Task: estimate the PBEsol (partly with r2SCAN force constants) + T-matrix and Boltzmann transport result for a Co interstitial (Co<sub>i</sub>) in cubic C (space group Fd-3m) (q = -1, defect density 1×10²⁰ cm⁻³, without phonon-carrier scattering) (remark: the same calculation in r2SCAN missed its lab check on dopants that give free carriers; from a small supercell, whose images affect the defect strongly).
Answer: decrease in the lattice contribution to the thermal conductivity at room temperature 84 % and defect-induced thermal resistivity at room temperature 2.2 m K/kW

Q: What does HSE06 (partly with r2SCAN force constants) + T-matrix and Boltzmann transport give for Pb replacing Si (Pb<sub>Si</sub>) in 4H-SiC (4H, Si(h) site, neutral defects at 1×10²⁰ cm⁻³, directionally averaged) (remark: the same calculation in r2SCAN missed its lab check; from a small supercell, whose images affect the defect strongly)?
A: The decrease in the lattice contribution to the thermal conductivity at room temperature is 70 % and the defect-induced thermal resistivity at room temperature is 4.9 m K/kW.

Q: What does HSE06 (partly with r2SCAN force constants) + T-matrix and Boltzmann transport give for Co replacing Mg (Co<sub>Mg</sub>) in periclase (MgO) (q = +1, defect density 1×10²⁰ cm⁻³, without phonon-carrier scattering) (remark: the same calculation in r2SCAN missed its lab check on dopants that give free carriers; the defect's scattering is probably a little low)?
A: The decrease in the lattice contribution to the thermal conductivity at room temperature is 13 % and the defect-induced thermal resistivity at room temperature is 2.7 m K/kW.

Q: What does PBEsol (partly with r2SCAN force constants) + T-matrix and Boltzmann transport give for F replacing N (F<sub>N</sub>) in wurtzite InN (+2 charge state, 1 × 10²⁰ defects per cm³, excluding scattering by free carriers, isotropic average) (remark: the same calculation in r2SCAN missed its lab check on dopants that give free carriers; the defect's scattering is probably a little low; the host's gap nearly or wholly closes in this functional)?
A: The decrease in the lattice contribution to the thermal conductivity at room temperature is 53 % and the defect-induced thermal resistivity at room temperature is 10 m K/kW.

Q: What does PBEsol (partly with r2SCAN force constants) + T-matrix and Boltzmann transport give for a Mg interstitial (Mg<sub>i</sub>) in rhombohedral GaInZnO<sub>4</sub> (space group R3m) (orientationally averaged, ordered configuration, 1×10²⁰ cm⁻³ defects in the +2 charge state, without scattering by free carriers) (remark: the same calculation in r2SCAN missed its lab check on dopants that give free carriers; the defect's scattering is probably a little low; the real, disordered material conducts heat much less well; probably a little high, from the phonon mesh)?
A: The decrease in the lattice contribution to the thermal conductivity at room temperature is 21 % and the defect-induced thermal resistivity at room temperature is 11 m K/kW.

Task: estimate the PBEsol (partly with r2SCAN force constants) + T-matrix and Boltzmann transport result for F replacing N (F<sub>N</sub>) in wurtzite GaN (direction-averaged, neutral vacancy-interstitial-type complex with fluorine off-center, concentration 1x10^20 cm^-3) (remark: the same calculation in r2SCAN missed its lab check).
Answer: decrease in the lattice contribution to the thermal conductivity at room temperature 66 % and defect-induced thermal resistivity at room temperature 8.7 m K/kW

Task: estimate the HSE06 (partly with r2SCAN force constants) + T-matrix and Boltzmann transport result for Cd replacing Al (Cd<sub>Al</sub>) in sapphire (Al<sub>2</sub>O<sub>3</sub>) (-1 charge state, 1 × 10²⁰ defects per cm³, excluding scattering by free carriers, isotropic average) (remark: the same calculation in r2SCAN missed its lab check on dopants that give free carriers; the defect's scattering is probably a little low; may not be converged in the phonon mesh).
Answer: decrease in the lattice contribution to the thermal conductivity at room temperature 28 % and defect-induced thermal resistivity at room temperature 11 m K/kW

Q: What does r2SCAN + T-matrix and Boltzmann transport give for Al replacing In (Al<sub>In</sub>) in cubic InAs (space group F-43m) (uncharged defects, concentration 1×10^20 cm^-3) (remark: this method missed its lab check; the host's gap nearly or wholly closes in this functional)?
A: The decrease in the lattice contribution to the thermal conductivity at room temperature is 24 % and the defect-induced thermal resistivity at room temperature is 13 m K/kW.

Task: estimate the r2SCAN + T-matrix and Boltzmann transport result for a substitutional Ca impurity (Ca<sub>Si</sub>) in c-Si (defect charge +1, spin moment 1 μ<sub>B</sub>, off-site Ca configuration, n<sub>def</sub> = 1×10²⁰ cm⁻³, scattering by free carriers excluded) (remark: this method missed its lab check on dopants that give free carriers; leaves out scattering by the defect's spin or reorientation; rough, as its spin state depends on the k-points; rough, as an atom is too loosely held to be harmonic; its structure depends on the supercell's size).
Answer: decrease in the lattice contribution to the thermal conductivity at room temperature 73 % and defect-induced thermal resistivity at room temperature 16 m K/kW

Q: What does PBEsol (partly with r2SCAN force constants) + T-matrix and Boltzmann transport give for Fe replacing Al (Fe<sub>Al</sub>) in wurtzite AlN (space group P6<sub>3</sub>mc) (1 × 10^20 defects per cm^3, each with charge +1 and 4 unpaired electrons, no scattering by free carriers, mean over crystal directions) (remark: the same calculation in r2SCAN missed its lab check on dopants that give free carriers; the defect's scattering is probably a little low; leaves out scattering by the defect's spin or reorientation; the force constants are rough; sensitive to a small gap between the defect's levels)?
A: The decrease in the lattice contribution to the thermal conductivity at room temperature is 61 % and the defect-induced thermal resistivity at room temperature is 4.9 m K/kW.

Task: estimate the HSE06 (partly with r2SCAN force constants) + T-matrix and Boltzmann transport result for Li on Si's site in β-Si3N4 (space group P63/m) (charge -3, no free-carrier scattering, 1e20 defects/cm³, averaged over directions) (remark: the same calculation in r2SCAN missed its lab check on dopants that give free carriers; the defect's scattering is probably a little low; this method makes the pure crystal's conductivity far too high; a defect's relative effect may be much too large).
Answer: decrease in the lattice contribution to the thermal conductivity at room temperature 49 %

Task: estimate the HSE06 (partly with r2SCAN force constants) + T-matrix and Boltzmann transport result for a Fe interstitial (Fe<sub>i</sub>) in beta-Ga<sub>2</sub>O<sub>3</sub> (1 × 10^20 defects per cm^3, each with charge +1 and 3 unpaired electrons, no scattering by free carriers, mean over crystal directions) (remark: the same calculation in r2SCAN missed its lab check on dopants that give free carriers; the defect's scattering is probably a little low; leaves out scattering by the defect's spin or reorientation; probably a little high, from the phonon mesh; rough, as an atom is too loosely held to be harmonic).
Answer: decrease in the lattice contribution to the thermal conductivity at room temperature 24 % and defect-induced thermal resistivity at room temperature 19 m K/kW